| Formula | System | Theory | Remark | Result |
|---|---|---|---|---|
| glassy Ga₂O₃ | nearest metal to an H on metal at an O vacancy holding two H (charge +2) | LAK ΔSCF on r²SCAN geometries | not checked against measurements; a learned potential made the glass; without the cell's charged background, about 0.2 eV higher per unit of positive charge | Ga 2p XPS binding-energy shift from the element's average in the defect-free film (mean over 8 Ga-occupied sites) 0.33 eV; ΔEB(Ga 2p) relative to the Ga average in the defect-free film (minimum of 8 Ga sites) -0.35 eV; Ga 2p core-level shift (CLS) from the mean Ga 2p BE of the defect-free film, maximum across the 8 sites that are Ga 0.65 eV; ΔEB(Ga 2p) averaged over the 4 sites with a first coordination shell of 3 O and 1 H, measured from the mean Ga value in the film without defects 0.14 eV; ΔEB(Ga 2p) averaged over the 4 sites with a first coordination shell of 4 O and 1 H, measured from the mean Ga value in the film without defects 0.52 eV |
| amorphous In-Ga-Zn-O (In:Ga:Zn = 2:3:1) | Ga atom (neighbours O at 1.81, 1.87 and 1.89 Å; H at 1.61 Å; nearest metal Zn at 3.01 Å; 1.61 Å from the defect) at an O vacancy holding one H (charge +1; as H on metal; the missing O was bonded to 2 In, 1 Ga and 1 Zn; nearest metals Ga at 2.1 Å, In at 2.2 Å, Zn at 2.3 Å, In at 2.9 Å and Ga at 3.5 Å) | r²SCAN ΔSCF | not checked against measurements; a learned potential made the glass; without the cell's charged background, about 0.2 eV higher per unit of positive charge | ΔEB(Ga 2p) with respect to the pristine-film Ga average -0.56 eV |
| non-crystalline Al₂O₃ on the (2̄01) plane of beta-phase Ga₂O₃ | Ga atom (bonded to 5 O at 1.86 to 2.02 Å; 2.4 Å from the defect's centre; at the interface) at an O vacancy (charge +2; 0.8 Å into the β-Ga2O3 from the interface) in a stack | PBEsol ΔSCF on HSE06 geometries | atoms' shifts narrowly missed their lab check; one small model of the interface; the glass has partly ordered; includes a wider rearrangement of the stack | EB(Ga 2p, with defect) − EB(Ga 2p, same atom without defect) 0.78 eV; initial-state component of the Ga 2p CLS vs. the same atom in the defect-free cell 0.74 eV; final-state contribution to the Ga 2p core-level shift relative to the same atom without the defect 0.04 eV |
| amorphous In-Ga-Zn-O (In:Ga:Zn = 1:1:2) | Ga atom (with a share of the trapped electrons; neighbours O at 1.85, 2.00 and 2.00 Å; nearest metal In at 2.67 Å; 3.93 Å from the defect) at interstitial H (charge -1; as a hydroxyl; nearest metals Zn at 2.5 Å, Zn at 2.6 Å, Zn at 2.6 Å, Zn at 2.6 Å and In at 2.7 Å) | HSE06 ΔSCF on r²SCAN geometries | not checked against measurements; a learned potential made the glass; it may ionize in a larger cell; metals trap two of the electrons, and in HSE06 such forms are almost never as stable as charge +1; includes a lasting rearrangement of the glass; without the cell's charged background, about 0.2 eV higher per unit of positive charge | ΔEB(Ga 2p) with respect to the pristine-film Ga average -0.64 eV |